Computed values

When a single tin impurity atom in orthorhombic Ag20Au15Sn (space group Pmm2, no. 25) is calculated with r2SCAN (remark: with the Sn on Ag), the dopant heat of solution ΔH_sol is 0.14 eV, the dopant solution energy at the solubility limit is 0.29 eV, the dopant relaxation volume is 5.4 Å^3 and the binding energy E_bind between a dopant atom and a vacancy is 0.21 eV.
We ran PBEsol on β-pyrochlore CsO6W2 and found that its density is 7.20 g/cm^3, its formation energy with respect to competing phases is 33 meV atom⁻¹ and its density of states at the Fermi level is 0.68 per eV per atom.
We ran r2SCAN on orthorhombic S4Y2Zn (space group Pnma, no. 62) and found that its clamped-ion permittivity ε_∞ computed with the r2SCAN functional is 5.46.
When monoclinic InSbTe3 (space group P21/m, no. 11) is calculated with r²SCAN+rVV10, the volume is 33 Å³/atom.
When a (310) slab of monoclinic AlBa2Ge2 (space group C2/m, no. 12) is calculated with r2SCAN, the surface energy per unit area is 0.3 J m⁻².
We ran r2SCAN on Sc2GeS (space group I41/amd) and found that its shear modulus G is 59 GPa and its E is 146 GPa.
When the (10-10) surface of Ir2Ge3 (space group P63/mmc) is calculated with r2SCAN, the surface energy per unit area is 1.1 J m⁻².
We ran r²SCAN+rVV10 on the (001) surface of Ag4Zn3Al2 (space group P-1) and found that its surface energy per unit area is 1.1 J m⁻².
We ran LDA on BiTe (space group P-3m1) and found that its net magnetization is 0.0 μB/atom.
We ran PBEsol on Ga2GeTe (space group I-42d) and found that its calculated band-gap energy is 0.2 eV.
We ran HSE06 on a neutral Se vacancy in Ag2HgSiSeS3 (space group Cm) (Se-rich) and found that its E_f is 1.9 eV.
We ran HSEsol on tetragonal Cl40HgTl24Zn7 (space group I-4m2, no. 119) and found that its calculated E_gap with SO coupling is 3.23 eV, its density is 5.85 g/cm^3 and its formation energy with respect to competing phases is 3 meV atom⁻¹.